Simulation summary

crystal; case; method; remark; result
bare (001) surface of C54-TiSi2; "Si atom (in SiH3; bonded to 3 H, and to Si and Ti of the surface) of reacted Si2H6 (split into 2 × SiH3 (on Si and Ti)), coverage 0.64 per nm²"; RPBE ΔSCF on r2SCAN+rVV10 geometries; "its lab check passed, but had no case like this; the thin slab distorts; the surface is metastable, as it has a lower form; other products may be lower"; "binding energy Eb of the silicon 2p3/2 level with respect to the Fermi energy after calibration to one experimental line 100.06 eV; ΔEB(Si 2p3/2) relative to the substrate line 0.98 eV"
amorphous Al2O3 with 7.2 OH per nm²; Si atom (bonded to H and 3 N) of intact adsorbed SiH(NMe2)3, coverage 0.90 per nm²; r2SCAN ΔSCF on r2SCAN+rVV10 geometries; "its lab check passed, but had no case like this; one small patch, and a learned potential made the glass; the surface is metastable, as it has a lower form"; Si 2p3/2 core ionization energy (relative to the vacuum level of the surface with no adsorbate, calibrated using one experimental peak) 107.05 eV
bare Pnma-NiSi(010) (shortest cell edge along b); "surface Si atom (bonded to 4 Ni and Si, and to C of the adsorbate; 0.1 Å above the adsorbate-free surface's top heavy atom) beside intact adsorbed EtCOOH, coverage 0.89 per nm²"; PBEsol ΔSCF on r2SCAN+rVV10 geometries; "its lab check passed, but had no case like this; the thin slab distorts; the surface is metastable, as it has a lower form; at best metastable, as a reacted form is lower; a bond of the surface opens"; "binding energy Eb of the silicon 2p3/2 level with respect to the Fermi energy after calibration to one experimental line 99.37 eV; ΔEB(Si 2p3/2) relative to the substrate line -0.40 eV"
clean Si(100)-p(2×2) with buckled dimers; "Si atom (bonded to N and 3 C; one of 2 alike) of intact adsorbed SiMe3(NHSiMe3), coverage 0.85 per nm²"; HSE06 ΔSCF on r2SCAN+rVV10 geometries; "its lab check passed, but had no case like this; at best metastable, as a reacted form is lower"; "Si 2p3/2 core ionization energy (relative to the vacuum level of the surface with no adsorbate, calibrated using one experimental peak) 106.67 eV; ΔEB(Si 2p3/2) relative to the substrate line 2.38 eV"
clean CoSi2(111) surface with Si–Co–Si trilayer termination; "surface Si atom (bonded to 2 Co and Si, and to O of the adsorbate; 0.1 Å above the adsorbate-free surface's top heavy atom) beside reacted N2O (split into N2 (on Co) and O (on Si)), coverage 0.91 per nm²"; r2SCAN ΔSCF on r2SCAN+rVV10 geometries; "its lab check passed, but had no case like this; other products may be lower"; "binding energy Eb of the silicon 2p3/2 level with respect to the Fermi energy after calibration to one experimental line 99.17 eV; ΔEB(Si 2p3/2) relative to the substrate line -0.22 eV; Si 2p3/2 BE shift from the substrate line (initial-state part only) -0.08 eV; Si 2p3/2 core-level shift from the substrate line (final-state part only) -0.14 eV"
amorphous SiO2 surface with OH at an areal density of 4.1 nm⁻²; "surface Si atom (bonded to 3 O, and to F of the adsorbate; 1.2 Å below the adsorbate-free surface's top heavy atom) beside reacted BF3 (split into BF2 (on O) and F (on Si)), coverage 0.69 per nm²"; PBEsol ΔSCF on r2SCAN+rVV10 geometries; "its lab check passed, but had no case like this; one small patch, and a learned potential made the glass; the surface is metastable, as it has a lower form; other products may be lower"; "Si 2p3/2 core ionization energy (relative to the vacuum level of the surface with no adsorbate, calibrated using one experimental peak) 109.37 eV; ΔEB(Si 2p3/2) relative to the substrate line 0.78 eV"
clean RuAl(110) surface; Si atom (bonded to 2 Cl, and to 2 Ru of the surface) of intact adsorbed SiCl2, coverage 1.00 per nm²; PBEsol ΔSCF on r2SCAN+rVV10 geometries; "its lab check passed, but had no case like this; at best metastable, as a reacted form is lower"; binding energy Eb of the silicon 2p3/2 level with respect to the Fermi energy after calibration to one experimental line 100.14 eV
bare β-Si3N4(0001); "Si atom (in SiH3; bonded to 3 H, and to N of the surface) of reacted SiH4 (split into SiH3 (on N and Si) and H (on Si)), coverage 0.67 per nm²"; r2SCAN ΔSCF on r2SCAN+rVV10 geometries; "its lab check passed, but had no case like this; the surface is metastable, as it has a lower form; other products may be lower"; "Si 2p3/2 core ionization energy (relative to the vacuum level of the surface with no adsorbate, calibrated using one experimental peak) 107.49 eV; ΔEB(Si 2p3/2) relative to the substrate line 0.68 eV; Si 2p3/2 BE shift from the substrate line (initial-state part only) 0.63 eV; Si 2p3/2 core-level shift from the substrate line (final-state part only) 0.05 eV"